crystal, symmetry, case, method, result
Si3Ge5, Pmm2, "biaxial ε∥ = -0.75%, (100) plane", DFT-r2SCAN, wavenumber of the lowest-lying optical phonon at the Brillouin zone centre (negative if imaginary) 89.29 cm^-1
NbZrN2, P4/mmm, -, DFT-PBEsol, wavenumber of the lowest-lying optical phonon at the Brillouin zone centre (negative if imaginary) 159.3 cm^-1
InHF2, P4/mmm, -, DFT-PBEsol, wavenumber of the lowest-lying optical phonon at the Brillouin zone centre (negative if imaginary) 29.87 cm^-1; mean electronic dielectric constant ε∞ 2.801
HfSiC2, P3m1, -, DFT-PBEsol, wavenumber of the lowest-lying optical phonon at the Brillouin zone centre (negative if imaginary) 26.07 cm^-1
alpha-Li2O, -, "biaxial ε∥ = +2.4%, (110) plane", rigid-ion Morse (force field), wavenumber of the lowest-lying optical phonon at the Brillouin zone centre (negative if imaginary) 443.0 cm^-1
AgNa2I3, P-3m1, -, MACE-MPA-0 (machine-learned potential), wavenumber of the lowest-lying optical phonon at the Brillouin zone centre (negative if imaginary) 31.17 cm^-1
HfTiCN, P4/mmm, "+2% (001) biaxial strain, out-of-plane dimension fixed", DFT-PBE, wavenumber of the lowest-lying optical phonon at the Brillouin zone centre (negative if imaginary) 189.8 cm^-1
Ti2SrBaO6, Fm-3m, +3% axial strain along [111] at fixed cross-section, DFT-PBEsol, wavenumber of the lowest-lying optical phonon at the Brillouin zone centre (negative if imaginary) -205.3 cm^-1
Al4PAs3, P-43m, -, DFT-r2SCAN, wavenumber of the lowest-lying optical phonon at the Brillouin zone centre (negative if imaginary) 108.8 cm^-1
Zn5MgSe3Te3, P3m1, -, DFT-PBEsol, wavenumber of the lowest-lying optical phonon at the Brillouin zone centre (negative if imaginary) 24.06 cm^-1
W2NbTaAs8, Cm, -, PET-MAD-S 1.6 (machine-learned potential), wavenumber of the lowest-lying optical phonon at the Brillouin zone centre (negative if imaginary) 70.69 cm^-1
ZrPbO2Se, P4/mmm, -, DFT-PBE, wavenumber of the lowest-lying optical phonon at the Brillouin zone centre (negative if imaginary) -136.2 cm^-1
Zr2SnBaO6, I-42m, -, DFT-PBEsol, wavenumber of the lowest-lying optical phonon at the Brillouin zone centre (negative if imaginary) -114.5 cm^-1; mean electronic dielectric constant ε∞ 6.215; static refractive index n(0) averaged over directions 2.493; birefringence (ne − no) 0.029
PbGeCO, P3m1, -, SevenNet-0 (machine-learned potential), wavenumber of the lowest-lying optical phonon at the Brillouin zone centre (negative if imaginary) 91.53 cm^-1
AlBAs2, R3m, -, SevenNet-l3i5 (machine-learned potential), wavenumber of the lowest-lying optical phonon at the Brillouin zone centre (negative if imaginary) 91.31 cm^-1
t-Se, -, pressurized to 2 GPa, PET-MAD-S 1.6+D3(BJ) (machine-learned potential), wavenumber of the lowest-lying optical phonon at the Brillouin zone centre (negative if imaginary) 119.7 cm^-1
NaCuSe, P4/nmm, -, RPBE, wavenumber of the lowest-lying optical phonon at the Brillouin zone centre (negative if imaginary) 49.89 cm^-1
AlBNAs, P-6m2, -, PBE+D3(BJ), wavenumber of the lowest-lying optical phonon at the Brillouin zone centre (negative if imaginary) -59.04 cm^-1
PdPtCs4, R-3m, -, PET-OMat-S (machine-learned potential), wavenumber of the lowest-lying optical phonon at the Brillouin zone centre (negative if imaginary) 23.95 cm^-1
In2PAs, P-4m2, "+2% (110) biaxial strain, out-of-plane dimension fixed", PET-OMAD-S (machine-learned potential), wavenumber of the lowest-lying optical phonon at the Brillouin zone centre (negative if imaginary) 60.91 cm^-1
alpha-AlLiO2, -, "biaxial ε∥ = +2%, (0001) plane", DFT-PBE, wavenumber of the lowest-lying optical phonon at the Brillouin zone centre (negative if imaginary) 216.4 cm^-1
Sn3ZrS8, R-3m, -, PET-OMAD-S (machine-learned potential), wavenumber of the lowest-lying optical phonon at the Brillouin zone centre (negative if imaginary) 43.98 cm^-1
AlGaIn2As4, Pmm2, -, DFT-PBEsol, wavenumber of the lowest-lying optical phonon at the Brillouin zone centre (negative if imaginary) 53.01 cm^-1
Nb6BiSb, Pm-3, -, PET-MAD-S 1.6 (machine-learned potential), wavenumber of the lowest-lying optical phonon at the Brillouin zone centre (negative if imaginary) 89.35 cm^-1
SnSi2O6, C2, "ε_[100] = +1.5%, uniaxial", DFT-PBEsol, wavenumber of the lowest-lying optical phonon at the Brillouin zone centre (negative if imaginary) 106.1 cm^-1
Al2In, I4/mmm, -, PET-OMAD-S (machine-learned potential), wavenumber of the lowest-lying optical phonon at the Brillouin zone centre (negative if imaginary) 35.33 cm^-1
PbSiGe2, P-4m2, -, DFT-PBE, wavenumber of the lowest-lying optical phonon at the Brillouin zone centre (negative if imaginary) 51.53 cm^-1
GaBP2, P-4m2, on the lattice of InBP2, DFT-PBEsol, wavenumber of the lowest-lying optical phonon at the Brillouin zone centre (negative if imaginary) 172.5 cm^-1
Al4NiRhRu2, R-3m, -, PET-OMat-S (machine-learned potential), wavenumber of the lowest-lying optical phonon at the Brillouin zone centre (negative if imaginary) 147.5 cm^-1
Ti2Y2O5S2, I4/mmm, pressurized to 12 GPa, DFT-PBEsol, wavenumber of the lowest-lying optical phonon at the Brillouin zone centre (negative if imaginary) 73.00 cm^-1
LiBr, -, "ultrathin sheet, biaxially strained in plane by +0.8%", DFT-PBEsol, wavenumber of the lowest-lying optical phonon at the Brillouin zone centre (negative if imaginary) 61.97 cm^-1
Zn4MgS4Se, R3m, -, DFT-PBEsol, wavenumber of the lowest-lying optical phonon at the Brillouin zone centre (negative if imaginary) 38.00 cm^-1